Sn at the fcc Rh Σ9 (221)[1-10] symmetric tilt GB (substituting for Rh 0.6 Å from the boundary plane, one solute atom per 0.87 nm²) was studied in DFT-r2SCAN (remark: this method missed its lab check), where its segregation energy relative to a substitutional site in bulk Rh (negative = favorable segregation) equals -0.14 eV.